First-principles data

ordered HgSe0.4Te0.6 (R3m, #160) by r2SCAN+D3(BJ) (remark: doubtful: it includes the strain energy of another functional's geometry) → energy of formation -0.18 eV per atom